PBEsol on r2SCAN+rVV10 geometries predicts that an unsupported (100) nanosheet comprising 10 cationic layers of t-HfO2 (P42/nmc) (indexed on a 3.6 × 3.6 × 5.2 Å cell, bare) (remark: not checked against measurements; it may have no barrier to the lower form; only metastable) has a γ_surf (mean of both faces) of 1.60 J/m2, a ΔE vs. bulk monoclinic (P21/c) of 502.3 meV per cation and a magnitude of the vacuum-level offset between the two faces of 0.00 eV.

r2SCAN+rVV10 predicts that a freestanding ZrO2 membrane with (-111) faces and 3 cation layers, derived from the monoclinic P21/c polymorph (with 4 H2O taken up on each face per 44 Å² cell) (remark: this method missed its lab check) has a γ_surf (mean of both faces, relative to the crystal and free H2O at 0 K) of -0.39 J/m2 and an E_ads per H2O on the clean slab (negative if exothermic) of -1.214 eV.

LDA on r2SCAN+rVV10 geometries gives an unsupported (112) nanosheet comprising 8 cationic layers of t-Hf0.5Zr0.5O2 (P42/nmc) (indexed on a 3.6 × 3.6 × 5.2 Å cell, Hf and Zr in alternate planes, with 3 NH3 taken up on each face per 37 Å² cell) (remark: not checked against measurements; it may have no barrier to the lower form; only metastable) a γ_surf (mean of both faces, relative to the crystal and free NH3 at 0 K) of 0.17 J/m2 and a relative energy ΔE taking the bulk m-phase (P21/c) and isolated NH3 at 0 K as zero of 134.4 meV per cation.